First-principles data

r²SCAN gives monoclinic Hg₃Zn₃Se₄Te₂ (space group Cm) (P = 1.5 GPa) a lowest optical phonon frequency at Γ (imaginary shown as negative) of 14.23 cm⁻¹.
GGA-PBEsol gives MgYZn2Al (space group I-4m2) (on the lattice of MgYZn2In) (remark: without LO-TO splitting) a maximum zone-center phonon frequency (no LO-TO splitting) of 277 cm⁻¹.